DFT results

## Sc2TiPt3 [Immm]
r2SCAN meta-GGA results
average volume per atom: 17.6 A^3/atom

## MgBe2Te3 [Cmc21, orthorhombic]
HSE06 hybrid DFT results
formation energy from the elements: -0.65 eV atom⁻¹